{"compound": "amorphous-phase InGaZnO4", "system": "O atom (bonded to 2 In and 1 Ga; 3.59 Å from the defect) at interstitial H (charge -1; as H on metal; nearest metals Ga at 1.8 Å, In at 1.9 Å, Ga at 2.7 Å, Zn at 3.0 Å and In at 3.1 Å)", "method": "HSE06 on r²SCAN geometries", "remark": "such values missed their lab check; a learned potential made the glass; usually not the lowest form at this charge", "¹⁷O QCC (C_Q) [MHz]": 6.43}